{"compound": "IrCu₅", "space_group": "R32", "system": "under biaxial strain of -2.25% in the (101̄0) plane, other dimensions fixed", "method": "HSE", "density of states within about 0.2 eV of the Fermi level [states/eV per atom]": 0.288, "energy relative to the unstrained cell [meV/atom]": 15.15, "mean in-plane stress, positive in tension [GPa]": -9.202}
{"compound": "FeNi3Ag", "space_group": "Cmcm", "method": "HSE", "density of states within about 0.2 eV of the Fermi level [states/eV per atom]": 0.298, "spin polarisation near the Fermi level [%]": -28.57, "largest spin moment on one atom [μB]": 3.475}
{"compound": "TiCuB", "space_group": "Cmcm", "method": "r2SCAN-L", "density of states within about 0.2 eV of the Fermi level [states/eV per atom]": 0.365, "energy relative to the P-3m1 structure [meV/atom]": -157.4}
{"compound": "MnRhCoGe", "space_group": "F-43m", "system": "+1% uniaxial strain along [111]", "method": "GGA-PBEsol", "density of states within about 0.2 eV of the Fermi level [states/eV per atom]": 0.278, "mean Fermi velocity [10⁵ m/s]": 5.857, "spin polarisation near the Fermi level [%]": 87.16, "largest spin moment on one atom [μB]": 3.328, "magnetocrystalline anisotropy (positive for an easy axis) [meV/atom]": 0.009, "magnetocrystalline anisotropy per volume (positive for an easy axis) [MJ/m³]": 0.109}
{"compound": "Co₂PtGeSi₂", "space_group": "P4/mmm", "method": "MS0", "density of states within about 0.2 eV of the Fermi level [states/eV per atom]": 0.559}
{"compound": "Nb3Se2Te4", "space_group": "P-6m2", "method": "vdW-DF3-opt2", "density of states within about 0.2 eV of the Fermi level [states/eV per atom]": 1.103}
{"compound": "ordered Ba₀.₅Sr₀.₅Zn", "space_group": "R3m", "method": "SOGGA", "density of states within about 0.2 eV of the Fermi level [states/eV per atom]": 0.884, "mean Fermi velocity [10⁵ m/s]": 2.654}
{"compound": "W₂NiPt", "space_group": "Pmm2", "system": "at 2 gigapascals", "method": "GGA-PBEsol", "density of states within about 0.2 eV of the Fermi level [states/eV per atom]": 0.685, "mean Fermi velocity [10⁵ m/s]": 3.708}